Simulation summary

When oxygen impurity at the (20-21)[1-210] symmetric tilt boundary in hexagonal close-packed ruthenium (one solute per 0.72 nm² of boundary area) is calculated with DFT (PBEsol) (remark: the same calculation in r2SCAN missed its lab check), the lowest segregation energy, referenced to an interstitial site in bulk Ru (negative values favour segregation) is -1.30 eV. When AlAs (aluminum arsenide) (space group F-43m, No. 216) (stretched along [110], otherwise unconstrained) is calculated with RPBE, the true tensile stress at 15% strain is 10.7 GPa, the true tensile stress at 17.5% strain is 11.7 GPa, the true tensile stress at 20% strain is 12.4 GPa, the true tensile stress at 22.5% strain is 13.0 GPa, the true tensile stress at 25% strain is 13.2 GPa and the true tensile stress at 27.5% strain is 13.1 GPa. We ran vdW-DF2 on Mo(NtBu)2(NMe2)2 adsorbed on bare Cu(111) (coverage 0.67 per nm², intact) (remark: the same calculation in r2SCAN+rVV10 missed its lab check) and found that its E_ads (negative for stable adsorption) is -0.79 eV. When a nickel dopant on a titanium site (Ni_Ti) in anatase titanium dioxide is calculated with r2SCAN with HSE06 band edges (remark: a further charge may be stable; this method missed its lab check), the q_max (stable charge states) is 3 e and the lowest stable net charge is -2 e. When the reaction of adsorbed Si₃H₈ with adsorbed Br to form adsorbed SiH₃SiH₂SiH₂ and adsorbed HBr on the Si-terminated (112) surface of WSi₂ in the tetragonal structure is calculated with optB88-vdW//rev-vdW-DF2 (remark: not checked against measurements), the reaction energy relative to isolated adsorbed species, without coadsorbate interactions is 0.67 eV. We ran hybrid DFT (HSE06) on an yttrium dopant on a tin site (Y_Sn) in tetragonal rutile tin dioxide (charge-state-specific ground-state geometry) (remark: the supercell may bias an open shell's anisotropy; not checked against measurements) and found that its ΔE^f (q = 0, hydrostatic, ΔV/V0 = -1.5%) is 210 meV, its ΔE^f (q = 0, hydrostatic, ΔV/V0 = +1.5%) is -205 meV, its formation energy at -2% (001) biaxial strain relative to the unstrained crystal, q = 0 is 305 meV, its formation energy at +2% (001) biaxial strain relative to the unstrained crystal, q = 0 is -276 meV, its ΔE^f (q = 0, σ ∥ [100], ε = -1%) is 28 meV and its ΔE^f (q = 0, σ ∥ [100], ε = +1%) is -32 meV. We ran r2SCAN+rVV10 on the reaction ZrH3* + F* + SiH4(g) → ZrH4* + SiH3F(g) at a top Zr atom (originally bonded to 6 F) on (100) surface of β-ZrF₄ (surface unit cell of 1.54 nm²) (remark: not checked against measurements) and found that its reaction energy of ligand uptake is 1.08 eV. We ran r2SCAN-D4//ωB97X-D3(BJ) on the gas-phase dissociative electron attachment e⁻ + TaMeCl4 → TaMeCl3 + Cl⁻ (remark: not checked against measurements) and found that its 0 K thermochemical threshold energy is 0.40 eV. When a free-standing (-111) film of 5 cation layers cut from monoclinic (P21/c) Hf0.5Zr0.5O2 (Hf and Zr in alternate planes, with 1 × (O added as a peroxide) on each face per 44 Å² cell) is calculated with one-shot HSE06 on r2SCAN+rVV10 orbitals and geometries (remark: this method missed its lab check; the k-mesh can miss a band edge), the ionization energy (IE) from the bulk VBM to the higher of the two faces' vacuum levels is 8.15 eV and the IP (bulk VBM, lower-vacuum-level side) is 8.13 eV. We ran CCSD(T)//ωB97X-D3(BJ) on the electron-impact fragmentation of PbBr₃ gas into the cation PbBr₂⁺ and the atomic anion Br⁻ (remark: not checked against measurements) and found that its 0 K thermochemical threshold energy is 6.87 eV. We ran HSE06 on r2SCAN+rVV10 geometries on a freestanding HfO₂ membrane with (001) faces and 6 cation layers, derived from the polar oIII polymorph (Pca2_1) (polar axis along c, 1 H₂O adsorbed on each surface and 1 H⁺ transferred from the positive to the negative surface per 26 Å² cell) (remark: not checked against measurements; sensitive to the arrangement of H; the k-mesh can miss a band edge) and found that its ionization energy I at the face with positive polarization charge is 7.77 eV, its IP (P⁻ surface) is 6.48 eV, its χ (P⁺ surface) is 2.15 eV, its EA of the negatively polarized surface is 0.86 eV and its calculated bandgap (counting any surface states) is 5.6 eV. When the reaction Ta-O + H2O → Ta-OH + H-O of one molecule with one Ta-O bond in non-crystalline Ta₂O₅ (one bond chosen as representative, 1.81 Å long, coordination 5 O at the attacked Ta and 2 Ta at the leaving O, angle at that O 141°) is calculated with r2SCAN+rVV10 (remark: barely checked against measurements; a learned potential made the glass; probably about 0.2 eV too low, to judge by coupled cluster on molecules; the search is unsure in glasses with a metal; the attacked bond doesn't fully break), the transition state energy ETS (referenced to the free gas and pristine glass) is 0.92 eV. When nitrogen incorporated in place of oxygen in the amorphous InGaZnO₄ network (O site, originally CN = 3 with r(O–Ga) = 1.85, 1.86 Å and r(O–Zn) = 2.11 Å) is calculated with DD-PBE0 (remark: a learned potential made the glass; not checked against measurements, and a related check on crystals missed; a single hole may be bound too weakly; one site in one model), the (0/-) acceptor level below the conduction band is 1.23 eV and the acceptor ionization energy (0/-) is 2.10 eV. We ran r2SCAN+rVV10 on SiH₃(NiPr₂) on clean CoSi₂(111) with a Si-Co-Si trilayer termination (intact molecule, surface coverage 0.91 nm^-2) (remark: at best metastable, as a reacted form is lower in r2SCAN+rVV10) and found that its q_ads (Bader, net) is 0.02 e and its Φ(with adsorbate) − Φ(without adsorbate) is -1.29 eV. We ran r2SCAN molecular dynamics on the recoil ejection of SiF2 from the surface of (100)-oriented Si (2×1 reconstruction, starting termination of one H per dimer atom, subsequent HF uptake of 1.7 nm⁻²) (surface-normal impulse toward the vacuum on all of SiF₂, linked to the slab by 2 Si–Si bonds, its Si located 1.38 Å below the uppermost atom, 1.18 nm² cell at 0 K) (remark: not checked against measurements) and found that its outward translational energy of desorbed SiF₂ (estimated, 5.86 eV recoil) is 0.14 eV and its outward translational energy of desorbed SiF₂ (estimated, 6.757 eV recoil) is 1.52 eV. We ran rev-vdW-DF2 on dissociation of cyclo[CH(SiH₃)CHCHCHCH]* into cyclo[CH(SiH₂)CHCHCHCH]* and H* on the Ni-terminated (100) slab of δ-Ni₂Si (b < a < c) (remark: this method missed its lab check; it probably has a faster way to split) and found that its activation barrier relative to the adsorbed reactant is 0.02 eV and its apparent activation energy relative to the gas-phase reactant is -3.06 eV.